Calculated properties

Calculations on Fe4Se3Te (Pmm2) (+2% biaxial strain in the (001) plane, other dimensions held) with PBEsol yield a DOS at the Fermi level of 1.126 states/eV per atom, a maximum local spin moment of 2.160 Bohr magnetons and an average in-plane stress (tensile positive) of 3.317 GPa.
Calculations on AlLiLu4Se8 (#216) with PBEsol yield an E_f of -1.6 eV per atom.